DFT results

Crystal; Case; Functional; Shortest adsorbate–surface O–Pd distance [Å]; Largest O-H bond length change, adsorbed minus free molecule [Å]
H2O adsorbed on bare Pd(111); coverage 0.95 per nm², intact; r2SCAN+rVV10; 2.32; 0.007